Task: estimate the r²SCAN+rVV10 result for the reaction Si-O + HCl → Si-Cl + H-O of one molecule with one Si-O bond in non-crystalline Al$_{2}$SiO$_{5}$ (scission of a representative 1.63 Å bond, with 4 O around the attacked silicon and 2 Si subtending 137° at the leaving oxygen) (remark: not checked against measurements; a learned potential made the glass; other bonds change too; the search is unsure in glasses with a metal; includes a lasting rearrangement of the glass).
Answer: initial-state energy (molecule next to the bond) referenced to the free gas and the bare glass 0.27 eV

Task: estimate the r²SCAN+rVV10 result for the reaction Hf-O + H2 → Hf-H + H-O of one molecule with one Hf-O bond in non-crystalline Hf$_{2}$Si$_{2}$O$_{5}$N$_{2}$ (at one representative 2.17 Å Hf–O bond, attacked Hf coordinated by 6 O and 1 N, leaving O by 1 Si and 2 Hf at 98° and 121° to that bond) (remark: not checked against measurements; a learned potential made the glass; the search is unsure in glasses with a metal).
Answer: initial-state energy (molecule next to the bond) referenced to the free gas and the bare glass 0.27 eV